Simulation summary

ordered W<sub>0.5</sub>Mo<sub>1.5</sub>C (Pc); r2SCAN; formation energy -0.11 eV per atom
Na<sub>6</sub>Ga<sub>2</sub>O<sub>4</sub>(O<sub>2</sub>)<sub>2</sub>He (P1), spin polarization neglected; r2SCAN; formation energy -1.43 eV per atom